First-principles data

compound & space group & method & plasma frequency [eV] & rms Fermi velocity [×10⁵ m/s] & resistivity times mean free path [×10⁻¹⁶ Ω m²] & lowest plasma frequency [eV] & highest plasma frequency [eV] & resistivity times mean free path along best axis [×10⁻¹⁶ Ω m²] \\
\hline
Fe6CN & R-3 & DFT (r2SCAN) & 3.60 & 2.72 & 11.2 & 3.57 & 3.65 & 11.2 \\
tetragonal CaY2Zn & P4mm & DFT (r2SCAN) & 2.04 & 2.45 & 31.7 & 0.82 & 2.43 & 23.0 \\
orthorhombic SmRhBi & Pnma & DFT (r2SCAN) & 3.41 & 4.36 & 19.4 & 2.94 & 3.97 & 14.1 \\
tetragonal Sc2ZrNi2 & P4/mbm & DFT (r2SCAN) & 3.02 & 2.88 & 17.0 & 2.98 & 3.05 & 16.5 \\
La3Ir2Sn7 & Cmmm & DFT (r2SCAN) & 3.36 & 4.73 & 22.2 & 2.14 & 3.86 & 17.2 \\
tetragonal MnZnSn4 & I4/mcm & DFT (r2SCAN) & 3.84 & 5.01 & 17.9 & 3.56 & 4.35 & 14.8 \\
orthorhombic ScZrPt4Si2 & Amm2 & DFT (r2SCAN) & 3.24 & 4.78 & 23.9 & 2.25 & 3.97 & 18.4 \\
RbK2Cu2Cl6 & C2/m & r2SCAN+U+rVV10 & 0.94 & 1.57 & 88.2 & 0.06 & 1.63 & 29.7 \\
Sr2Au2Ga & C2/m & DFT (r2SCAN) & 2.93 & 3.64 & 24.0 & 2.23 & 3.36 & 18.8 \\
orthorhombic ScTiCo2Sb2 & Pmn2_1 & DFT (r2SCAN) & 2.11 & 1.73 & 21.1 & 1.93 & 2.38 & 16.5 \\
tetragonal Pt5GeAs & P4/mmm & DFT (r2SCAN) & 3.69 & 3.76 & 14.9 & 3.25 & 4.45 & 10.6 \\
Y4SeS3 & P63/mmc & DFT (r2SCAN) & 3.07 & 4.61 & 27.4 & 1.79 & 3.54 & 21.7 \\